Simulation summary

Be2Zn5S4Se3 [R3m], iodine substitutional on selenium (site 1 of 3), 1 in 9 / r²SCAN / lattice parameter a: 3.797 Å / c: 66.06 Å / mean dopant–neighbour distance over the 4 closest atoms: 2.787 Å / volume change per atom: 1.343 %
Np4As3P [Im-3m] / PBEsol / mass density: 12.58 g/cm^3 / mean NN distance: 2.955 Å / lattice parameter a: 6.824 Å / average distance from As to its 8 nearest neighbors: 2.955 Å / average distance from P to its 8 nearest neighbors: 2.955 Å
FrTlCl3, thin film exposing the (110) face, about 8 Å thick, with I for the outermost Cl / PBEsol / mean NN distance: 2.893 Å / geometric thickness (center to center of the outermost atoms): 7.848 Å / nearest-neighbor distance between a substituted site and the rest of the film: 2.822 Å
Y8FeSb3Te4 [R-3m] / SevenNet-l3i5 (machine-learned potential) / E_form: -1.11 eV/atom
SrCaSn [F-43m], (1 1 0) facet, 13.6 Å film / PBEsol / γ_surf: 0.61 J/m^2
ZrIn3 [I4/mmm], (1 0 0) facet, 6.3 Å film / MS-B86bl (remark: doubtful) / DOS within ~0.2 eV of E_F: 0.798 states/eV per atom
tetragonal gadolinium molybdate, chlorine substitutional on oxygen (site 3 of 4), 1 in 24 / HSE06 / calculated largest gap near E_F: 2.466 eV / calculated E_gap (HOMO-LUMO): 2.304 eV / M_tot per cell: 29 Bohr magnetons / largest on-site spin moment: 6.935 Bohr magnetons
TaW3MoN5 [P3m1], neutral molybdenum on the tungsten site (site 1 of 3), 40-atom cell / r²SCAN / DOS within ~0.4 eV of E_F: 0.451 states/eV per atom
W3B [Cmcm] / PBEsol / average volume per atom: 13.1 Å³ per atom
Hf5MnFe4 [P4/mmm], (1 1 0) facet, 8.8 Å film / r2SCAN+rVV10 / magnetic moment: 0.57 μB/atom
LaGeI [P-3m1], 2D slab, 2 layers / r2SCAN+D3(BJ)-ATM+SOC (remark: doubtful) / electron work function: 4.14 eV
Hf3TiBi4 [Pmmn], neutral Hf vacancy (next to 5 Bi, 3 Hf and 1 Ti), 32-atom cell / rVV10 / DOS within ~0.4 eV of E_F: 0.915 states/eV per atom
BeCdSSe [P3m1], (11-20) facet, 9.5 Å film / mTASK / ionization potential (IP): 5.56 eV
MgZr2Mo [P4/mmm] / HSE06 / DOS within ~0.2 eV of E_F: 0.729 states/eV per atom / ⟨v_F⟩: 3.872 10⁵ m/s
A15 niobium-germanium, antimony substitutional on niobium, 1 in 24 / HSE06 / DOS within ~0.4 eV of E_F: 0.623 states/eV per atom
Ir2NiGa [Fm-3m], ruthenium substitutional on iridium, 1 in 16 / r²SCAN / energy of substitution: 0.03 eV
Ga3Al2P4Sb [Imm2], (0 1 0) facet, 4.0 Å film / r²SCAN / conduction band minimum below the vacuum level: 3.64 eV
AuAg2Sn [I-4m2], Pt substituting for Ag (site 1 of 2), 1 in 16 / PBEsol / DOS within ~0.4 eV of E_F: 0.237 states/eV per atom
BaAu11Zn [P-1], neutral gold vacancy (next to 10 Au), 26-atom cell / r²SCAN / DOS within ~0.4 eV of E_F: 0.269 states/eV per atom
MgZrAg [P4/nmm] / r²SCAN / lattice parameter a: 3.327 Å / c: 11.05 Å / mass density: 6.064 g/cm^3 / mean NN distance: 2.891 Å / minimum atomic pair distance r_min: 2.828 Å
LaSc2Ga2 [I4/mmm], (1 0 0) facet, 6.6 Å film / r²SCAN / γ_surf: 1.34 J/m^2
Y2Ni3B6 [Cmmm] / MS-PBEl / DOS within ~0.4 eV of E_F: 0.367 states/eV per atom
Al4Si2SeS [I-4] / PBEsol / average volume per atom: 22.4 Å³ per atom
L10 NiFe, manganese substitutional on nickel, 1 in 16 / r²SCAN / DOS within ~0.4 eV of E_F: 0.639 states/eV per atom / spin polarization near E_F: -57.12 % / M_tot per cell: 59.18 Bohr magnetons / largest on-site spin moment: 3.529 Bohr magnetons
HfNi2Si2 [P4/nmm], neutral nickel vacancy (5-fold site), 40-atom cell / r²SCAN / DOS within ~0.4 eV of E_F: 0.455 states/eV per atom
Ru3Ir [P63/mmc], Cu substituting for Ru, 1 in 18 / HISS / DOS within ~0.4 eV of E_F: 0.608 states/eV per atom
2H-molybdenum ditelluride, lead substitutional on molybdenum, 1 in 8 / HSE06 (remark: doubtful: it includes the strain energy of another functional's geometry) / energy of substitution: 3.94 eV
ordered Ni3In0.5Ga0.5 [P4/mmm] / r2SCAN+rVV10 / DOS within ~0.4 eV of E_F: 0.694 states/eV per atom / spin polarization near E_F: -50.02 % / largest on-site spin moment: 0.457 Bohr magnetons
Y8SbAs3Te4 [R-3m], neutral hydrogen interstitial defect, 32-atom cell / r²SCAN / DOS within ~0.4 eV of E_F: 0.344 states/eV per atom
Ga6Al9As2P10Sb3 [C2], close pair / r2SCAN50 (remark: doubtful: it includes the strain energy of another functional's geometry) / energy of the pair relative to the two isolated defects: 0.044 eV
Rh3In [Pmmn], (0 0 1) facet, 9.5 Å film / PBEsol / electron work function: 4.67 eV
Ti6RuCo3Cu2 [P4mm], iron substitutional on ruthenium, 1 in 4 / vdW-DF2 / DOS within ~0.4 eV of E_F: 1.138 states/eV per atom / spin polarization near E_F: 7.66 % / largest on-site spin moment: 0.808 Bohr magnetons